Simulation summary

When the reactant complex of the gas-phase oxidative addition Ru(PhEt) + HBr → RuH(PhEt)Br (triplet; PhEt: ethylbenzene) is calculated with ωB97X-D3(BJ), the Hirshfeld charge of the first reactant fragment is -0.14 e and the fragment spin population of reactant 1 is 1.91.